Simulation summary

alpha-quartz silicon(IV) oxide, substitutional S on the O site complexed with an O-site vacancy, total magnetic moment 0 μB for q = 0 and 1 μB for q = -1 by HSE06 + one-dimensional multiphonon theory (remark: the same atoms are lower as another defect; from an extrapolated curve; other routes probably dominate; such values missed their lab check badly, and real capture can be far faster) => electron trapping cross-section at room temperature, direct multiphonon mechanism, trap charge 0 before capture 1.6e-21 cm², electron trapping cross-section at 150 K, direct multiphonon mechanism, trap charge 0 before capture 1.8e-24 cm², electron trapping cross-section at 450 K, direct multiphonon mechanism, trap charge 0 before capture 2.5e-20 cm², electron capture coefficient Cn at room temperature by direct multiphonon capture, initial charge state 0 2.7e-14 cm³/s, Eσ for electron capture near 300 K, initial charge state q = 0 0.20 eV